Calculated properties

Task: estimate the PBEsol ΔSCF on r2SCAN+rVV10 geometries result for a Cl atom (in Cl3Zr; bonded to Zr; one of 3 alike) of the adsorbed product of the step Si-H* + ZrCl4 → Si-ZrCl3* + HCl on Si(100)-(2×1):H with H–Si–Si–H dimers (adsorbate coverage of 0.85 per nm²) (remark: its lab check passed, but had no case like this; the product may have lower forms).
Answer: core-level Cl 2p3/2 binding energy (from the vacuum level of the adsorbate-free surface, calibrated to one measured line) 204.15 eV

Task: estimate the PBEsol ΔSCF on r2SCAN+rVV10 geometries result for a Cl atom (bonded to 3 Ru of the surface; one of 2 alike) of reacted GaCl3 (split into ClGa (on Ru) and 2 × Cl (on Ru)) on Ru(0001) with a quarter monolayer of atomic oxygen adsorbed at hcp hollows in a (2×2) arrangement (adsorbate coverage of 0.99 per nm²) (remark: its lab check passed, but had no case like this; other products may be lower).
Answer: core-level Cl 2p3/2 binding energy (from the Fermi level, calibrated to one measured line) 198.76 eV

Task: estimate the r2SCAN ΔSCF on r2SCAN+rVV10 geometries result for a Cl atom (bonded to Al of the surface) of reacted HfCl4 (split into Cl3Hf (on Al and O) and Cl (on Al)) on bare a-Al₂O₃ (adsorbate coverage of 0.90 per nm²) (remark: its lab check passed, but had no case like this; one small patch, and a learned potential made the glass; other products may be lower).
Answer: core-level Cl 2p3/2 binding energy (from the vacuum level of the adsorbate-free surface, calibrated to one measured line) 204.25 eV

Task: estimate the PBEsol ΔSCF on r2SCAN+rVV10 geometries result for a Cl atom (bonded to Si, and to Hf of the surface) of intact adsorbed SiMe3Cl on amorphous HfO₂ surface at a coverage of 6.7 OH per nm² (adsorbate coverage of 0.84 per nm²) (remark: its lab check passed, but had no case like this; one small patch, and a learned potential made the glass).
Answer: core-level Cl 2p3/2 binding energy (from the vacuum level of the adsorbate-free surface, calibrated to one measured line) 204.56 eV

Q: What does PBEsol ΔSCF on r2SCAN+rVV10 geometries give for a Cl atom (in Cl4Ta; bonded to Ta, and to 2 Mo of the surface) of reacted TaCl5 (split into Cl4Ta (on Mo and O) and Cl (on Mo)) on Mo(110), with half a layer of O in threefold hollows (2×1) (coverage 0.89 per nm²) (remark: its lab check passed, but had no case like this; other products may be lower)?
A: The core-level Cl 2p3/2 binding energy (from the Fermi level, calibrated to one measured line) is 199.03 eV.

Task: estimate the PBEsol ΔSCF on r2SCAN+rVV10 geometries result for a Cl atom (in Cl2Si; bonded to Si; one of 2 alike) of reacted SiCl2 (inserted into a surface Si-O bond) on amorphous SiO2 with 4.1 OH per nm² (coverage 0.69 per nm²) (remark: its lab check passed, but had no case like this; one small patch, and a learned potential made the glass; the surface is metastable, as it has a lower form; other products may be lower).
Answer: core-level Cl 2p3/2 binding energy (from the vacuum level of the adsorbate-free surface, calibrated to one measured line) 205.47 eV

Task: estimate the r2SCAN ΔSCF on r2SCAN+rVV10 geometries result for a Cl atom (bonded to Si, and to Ni of the surface; one of 2 alike) of intact adsorbed SiMeCl3 on clean (010)-oriented NiSi surface (Pnma convention, b shorter than a and c) (adsorbate coverage of 0.89 per nm²) (remark: its lab check passed, but had no case like this; the thin slab distorts; the surface is metastable, as it has a lower form; at best metastable, as a reacted form is lower).
Answer: core-level Cl 2p3/2 binding energy (from the Fermi level, calibrated to one measured line) 198.43 eV